Computed values

[optB88-vdW//rev-vdW-DF2] N(CH3)2* on C-precovered Mo(321), 7.2 C nm⁻², surface cell area 1.67 nm² (remark: the same calculation in rev-vdW-DF2 missed its lab check on clean surfaces; the surface itself rearranges): formation energy (against CH4(g), NH3(g) and H2(g)) = -0.49 eV
[rev-vdW-DF2] adsorbed CH2CCH2O on Co(0001) (remark: this method missed its lab check): formation energy (against CH4(g), H2O(g) and H2(g)) = 3.20 eV